Calculated properties

r2SCAN+rVV10 predicts that O2 adsorbed on OH-terminated amorphous SiO2 (4.1 OH nm⁻²) (undissociated, 0.69 molecules/nm²) (remark: one small patch, and a learned potential made the glass; the surface is metastable, as it has a lower form) has a d_min(O_ads···O_surf), nonbonded of 2.95 angstrom and a maximum adsorption-induced O–O bond length change of 0.001 angstrom.